{"formula": "In3Al2P5", "sg": "R3m", "xc": "GFN1-xTB (tight binding)", "remark": "without LO-TO splitting", "ω_max(Γ) [cm^-1]": 390}